compound  symmetry  functional  remark  formation energy referenced to the Pm$\bar{3}$m phases of LiCu$_3$ and AlCu$_3$ [meV/atom]
tetragonal intermetallic LiAlCu$_6$  No. 123  AM05  doubtful: it includes the strain energy of another functional's geometry  -11.44